[r2SCAN+U] BaSn2VF8 (P-1): asymptotic Curie temperature = 0.32 K